Simulation summary

## bare Cu(111), tetrakis(dimethylamido)hafnium adsorbed on a full inhibitor layer of thiophene (bound by thiophene → C4H3S* + ½ H2; 4.7 per nm²), less one molecule per cell,, 1.48 nm² cell
r2SCAN+rVV10 results
shortest distance from the molecule's Hf to an inhibitor's H: 3.14 Å
height of the precursor's Hf relative to the undisturbed layer's topmost non-H atom: 2.6 Å
net molecular charge in the adsorbed state (Bader partitioning): 0.00 e

## clean W(110), bis(cyclopentadienyl)dimethylhafnium adsorbed on a full inhibitor layer of ethanol (bound by EtOH → C2H5O* + ½ H2; 6.7 per nm²), less one molecule per cell,, 1.48 nm² of surface per supercell
r2SCAN+rVV10 results
remark: the reference layer relaxed to a lower form
shortest distance from the molecule's Hf to an inhibitor's H: 3.27 Å
height of the precursor's Hf relative to the undisturbed layer's topmost non-H atom: 3.2 Å
net molecular charge in the adsorbed state (Bader partitioning): 0.01 e